Calculated properties

wurtzite AlN (P63mc), Be on Al's site next to S on N's site, charge +1, spin 1/2, about Cs symmetry, nucleus: N with 3 Al at 1.90 Å, with the most spin | r2SCAN on HSE06 geometries | ¹⁴N NQCC: 5.34 MHz | atomic spin population (Voronoi partitioning): 0.711 electrons
α-gallium mononitride, F atom occupying a N lattice site paired with a B atom occupying a Ga lattice site, charge +1, spin 1/2, about C1 symmetry, nucleus: N with 4 Ga at 1.93 to 1.96 Å, 1.96 Å from the atom with the most spin | r2SCAN on HSE06 geometries (remark: this charge is never the stable one) | ¹⁴N NQCC: 0.44 MHz | atomic spin population (Voronoi partitioning): 0.075 electrons
sinoite (disilicon dinitride oxide), N-on-O antisite defect paired with a B atom occupying a Si lattice site, charge -1, spin 1/2, about C1 symmetry, nucleus: N with 1 B at 1.51 Å and 1 Si at 1.69 Å, part of the defect and with the most spin | r2SCAN on HSE06 geometries | ¹⁴N NQCC: 5.15 MHz | atomic spin population (Voronoi partitioning): 0.814 electrons
BN (F-43m), Cr on B's site, charge -1, spin 2, about Cs symmetry, nucleus: N with 3 B at 1.49 to 1.51 Å and 1 Cr at 1.86 Å, 1.86 Å from the atom with the most spin, mean of 2 alike | r2SCAN on HSE06 geometries | ¹⁴N NQCC: -2.78 MHz | atomic spin population (Voronoi partitioning): 0.074 electrons
monoclinic zirconium(IV) oxide, Ta atom occupying a Zr lattice site paired with a N atom occupying an O lattice site, charge -1, spin 1/2, on the O site with 4 Zr at a mean 2.21 Å, about C1 symmetry, nucleus: N with 1 Ta at 2.11 Å and 3 Zr at 2.12 to 2.19 Å, part of the defect, 2.11 Å from the atom with the most spin | r2SCAN on HSE06 geometries | ¹⁴N NQCC: 0.68 MHz | atomic spin population (Voronoi partitioning): 0.028 electrons
beta-trisilicon tetranitride, Si-on-N antisite defect paired with a Hf atom occupying a Si lattice site, charge 0, spin 1/2, on the N site with 3 Si at a mean 1.74 Å, about C1 symmetry, nucleus: N with 3 Si at 1.71 to 1.72 Å, 3.87 Å from the atom with the most spin | r2SCAN on HSE06 geometries | ¹⁴N NQCC: -2.15 MHz | atomic spin population (Voronoi partitioning): 0.026 electrons